Task: estimate the r2SCAN result for SrTcO3 [Pnma, orthorhombic].
Answer: formation enthalpy -2.4 eV per atom

Q: What does r2SCAN give for CrSiP2ON5 [Cm, monoclinic]?
A: The formation enthalpy is -1.0 eV per atom.